Q: What does DFT (PBEsol) give for rhombohedral AgAuMgBa in R3m, rhombohedral?
A: The electronic DOS in a window of about ±0.2 eV centered on the Fermi energy is 0.507 states/eV per atom, the mean magnitude of the group velocity on the Fermi surface is 5.861 10⁵ m/s, the modulus of rigidity (Hill average) is 19.89 GPa, the polycrystalline Young's modulus (Hill) is 51.51 GPa, the second-order elastic constant C11 is 83.79 GPa and the second-order elastic constant C12 is 36.98 GPa.

Q: What does DFT-LDA give for Al substituting for Sn in CuSnBi in F-43m (1 in 8) (remark: doubtful: it includes the strain energy of another functional's geometry)?
A: The substitution energy is -0.07 eV.

Task: estimate the GAM result for Sb4S2SeTe3 in Cm (remark: doubtful: it includes the strain energy of another functional's geometry).
Answer: E_form -0.01 eV per atom

Task: estimate the DFT (PBEsol) result for a (001) film of VMo (about 12 Å thick ({100} on the underlying cubic axes), with Cr for the outermost Mo) (remark: doubtful).
Answer: net magnetic moment μ 0.38 Bohr magnetons per atom

Q: What does SevenNet-l3i5 (machine-learned potential) give for orthorhombic Pt₄ThLaSi₄ in Cmmm, orthorhombic?
A: The E_form is -1.05 eV per atom.

Q: What does r2SCAN+rVV10 give for Hf substituting for Sn in ZrSnS2Se2 in P-3m1 (1 in 4) (remark: doubtful: it includes the strain energy of another functional's geometry)?
A: The substitution energy is -3.33 eV.

Task: estimate the DFT (PBEsol) result for cubic Al₃Cr₂ in P4₁32, cubic.
Answer: electronic DOS in a window of about ±0.4 eV centered on the Fermi energy 0.796 states/eV per atom, modulus of rigidity (Hill average) 70.39 GPa, polycrystalline Young's modulus (Hill) 183.8 GPa, second-order elastic constant C11 240.1 GPa, second-order elastic constant C12 116.7 GPa and second-order elastic constant C44 76.85 GPa

Q: What does rVV10 give for an Oᵢ⁰ center in monoclinic AlGa₂Te₃ in C2/m, monoclinic (vs. pure elements, 36 atoms/cell)?
A: The E_form is -3.41 eV.